## Bi1 F3 (P63/mmc, no. 194), at p = 7.5 GPa
PBEsol results
median energy of the optical transitions: 7.830 eV

## Br4 I2 K2 Ti1 (C2/m, no. 12), at p = 6 GPa
HSE06 results
remark: doubtful: two programs disagree under PBEsol
median energy of the optical transitions: 6.272 eV